Computed values

A Nb$_{\mathrm{Ta}}$ center (site 1 of 3) in 4H(a)-Se$_2$Ta (1 out of 12) was studied in SevenNet-0 (machine-learned potential) (remark: doubtful: it includes the strain energy of another functional's geometry), where its substitution energy E$_{sub}$ equals -0.10 eV.
Within DFT (LDA), a neutral S vacancy (site 3 of 4) in Pb3SnS4 (Pm) (32-atom cell, from the pure elements) (remark: doubtful: it includes the strain energy of another functional's geometry) is found to have a formation energy E$_f$ of 2.56 eV.
Within hybrid DFT (HSE06), a Pb$_{\mathrm{V}}$ center (14-fold site) in NbSi$_6$Ta$_3$V$_6$ (Amm2) (16.7% Pb doping) is found to have a density of states N(E) averaged over approximately E$_F$ ± 0.4 eV of 0.470 states/eV per atom.
SrIrCoB2 (I-4m2) was studied in DFT (r2SCAN), where its ΔE$_f$ equals -0.47 eV/atom.
Within DFT (PBEsol), Ca$_5$O$_6$Sr (C2/m) is found to have a harmonic average of the effective mass of holes over crystal directions of 0.824 m_e, a G$_{VRH}$ of 74.78 GPa, a VRH Young's modulus of 183.1 GPa, a Poisson's ratio (Voigt–Reuss–Hill average) of 0.224 and a polycrystalline P-wave velocity of 7.469 km/s.
A (10$\bar{1}$0)-oriented surface of Br$_3$NiRb (P6$_3$/mmc) (6.3 Å slab) was studied in PBEsol+SOC (remark: not the ground state), where its electron affinity equals 4.19 eV.
Within HISS+SOC, Al$_5$As$_4$Ga$_3$Sb$_4$ (Cm) is found to have a calculated energy gap of 0.81 eV.
Within DFT (PBEsol), Sr substituting for Ca (8-fold site) in Ca3RhZn3 (P-1) (1 in 12) is found to have a density of states N(E) averaged over approximately E$_F$ ± 0.4 eV of 0.605 states/eV per atom.